Computed values

formula & symmetry & case & theory & remark & E_surf with the bulk solid and H2 molecules as reference states [J m-2] \\
\hline
ordered Si0.5Ge0.5 & No. 38 & (010) face, 9.9 Å thick hydrogen-passivated film & DFT (LDA) & doubtful: it includes the strain energy of another functional's geometry & 0.188 \\
germanium-I & - & (111) face, 16.6 Å thick hydrogen-passivated film & DFT-PBE & - & 0.296 \\